Calculated properties

CrAuTe4 in P2/m; r2SCAN+rVV10; second-order elastic constant C46: -11.8 GPa
Cs2TlAlF6 in Fm-3m; r²SCAN; second-order elastic constant C11: 75.7 GPa; second-order elastic constant C12: 26.9 GPa; second-order elastic constant C44: 13.9 GPa